First-principles data

r2SCAN run on CaGaO2Br (C2/m, no. 12) finished: Ga 4s orbital occupancy per atom = 0.5, centre of gravity of the occupied Ga 4s states with respect to the top of the valence band = -5.24 eV, Ga 4p orbital occupancy per atom = 0.7, centre of gravity of the occupied Ga 4p states with respect to the top of the valence band = -3.14 eV, O 2p orbital occupancy per atom = 5.1, centre of gravity of the occupied O 2p states with respect to the top of the valence band = -2.04 eV
r2SCAN run on Ca2VIr3 (P63/mmc, no. 194) finished: L* (CIELAB colour) = 81, a* value = 0.00, CIELAB yellow-blue coordinate b* = 4, chroma in the CIE L*a*b* colour space = 4
r2SCAN run on Ni8PdPt6 (C2/m, no. 12) finished: V_zz(Pd) = 3.37 ×10²¹ V/m², η_Q(Pd) = 0.18, magnitude of the Pd quadrupole coupling constant = 53.8 MHz, highest Pd NQR frequency = 16.0 MHz
r2SCAN+rVV10 run on KCuPaTe3 (Cmcm, no. 63) finished: ⟨V_Bader⟩(K) = 21.9 Å^3, ⟨V_Bader⟩(Cu) = 16.5 Å^3, ⟨V_Bader⟩(Pa) = 22.7 Å^3, ⟨V_Bader⟩(Te) = 43.4 Å^3
r2SCAN+U run on K6CuSi2O8 (P-1, no. 2) finished: K 3p orbital occupancy per atom = 6.0, centre of gravity of the occupied K 3p states with respect to the top of the valence band = -12.66 eV, Cu 3d orbital occupancy per atom = 9.3, centre of gravity of the occupied Cu 3d states with respect to the top of the valence band = -3.71 eV, Si 3p orbital occupancy per atom = 0.9, centre of gravity of the occupied Si 3p states with respect to the top of the valence band = -3.68 eV
r2SCAN run on lintisite (Na3LiTi2Si4O14·2H2O) finished: V_zz(Li) = 0.07 ×10²¹ V/m², η_Q(Li) = 0.99, magnitude of the Li quadrupole coupling constant = 0.068 MHz, highest Li NQR frequency = 0.039 MHz, V_zz(Ti) = 2.41 ×10²¹ V/m², η_Q(Ti) = 0.95
r2SCAN run on PdPt4Au2 (Cmmm, no. 65) finished: calculated energy gap = 0.00 eV
r2SCAN run on Y2SnN (R-3m) finished: bulk resistivity times mean free path along the axis where the product is largest = 69.6 ×10⁻¹⁶ Ω m²
r2SCAN run on SrCaIr2Si2 (P4mm, no. 99) finished: D(E_F) = 0.49 per eV per atom
r2SCAN+U+rVV10 run on Na2TlVBr6 (P1, no. 1) finished: size of the spin moment per vanadium atom with spin-orbit interaction included = 1.87 Bohr magnetons, total spin magnetic moment with spin-orbit coupling = 2.00 μB per formula unit
r2SCAN run on PdAuTeO6 (C2/c, no. 15) finished: NN Te–O separation = 1.91 Å, NN Pd–O separation = 1.98 Å, NN Au–O separation = 2.14 Å
r2SCAN run on ZrRhPtZn (I-4m2, no. 119) finished: wavelength at the reflectance minimum = 410 nm, minimum reflectance of the dip = 45 %